Simulation summary

When the (100) surface of Hf3Zn5 in Cmcm is calculated with DFT-r2SCAN, the surface energy γ is 1.9 J m⁻².
When TbPt2Sn in P63/mmc, No. 194 is calculated with DFT-r2SCAN, the volume is 20 Å3/atom.
We ran DFT-r2SCAN on Fe2CoAl in Immm, No. 71 and found that its formation enthalpy is -0.2 eV per atom.
We ran DFT-HSE06 on rock-salt strontium oxide in Fm-3m, No. 225 and found that its calculated minimum direct band gap is 4.89 eV and its calculated energy gap including spin-orbit interaction is 4.77 eV. When it is measured, the smallest direct gap is 5.79 eV (NaCl type, single crystal, 2 K, direct gap at X point) and the band gap is 5.8 eV.
We ran DFT-r2SCAN on Sr4Zr3O10 in I4/mmm and found that its magnetization M is 0.0 μB per atom.
We ran DFT-r2SCAN on GdZnGe in P63/mmc, No. 194 and found that its maximum local magnetic moment is 7.11 Bohr magnetons, its magnetization is 0.00 T, its magnitude of the spin polarisation P at the Fermi energy is 0.00 % and its ferromagnetic stabilization energy relative to the lowest competing magnetic order is -9 meV per magnetic atom.
When ThRu2B2 in Fddd, No. 70 is calculated with the RPA on the volume (on r2SCAN's orbitals), the volume in the random-phase approximation is 14.83 Å3/atom.
When Ca6HfO8 in Fm-3m, No. 225 is calculated with r2SCAN+rVV10, the formation enthalpy is -3.4 eV per atom.